First-principles data

Al8Mo3 (space group C2/m), 0.2 at.% excess Mo, cell with β = 101° / r2SCAN + dilute-defect thermodynamics (remark: this method missed its lab check on diffusion in compounds; a lower path may exist; uses lower magnetic states in which it wasn't relaxed) / apparent activation energy for diffusion parallel to c by the Mo vacancy mechanism at 300 °C, formation and migration energies combined: 7.79 eV / total effective activation energy Qc for diffusion parallel to the c axis by the Al antisite/vacancy defect pair at 300 °C, sum of formation and migration terms: 12.61 eV / effective activation energy for divacancy-mediated diffusion along the c axis at 300 °C (formation + migration): 7.77 eV